First-principles data

Formula, Space group, Theory, Atomic volume [Å³ per atom]
CeOs4P12, #204, PBEsol, 15.3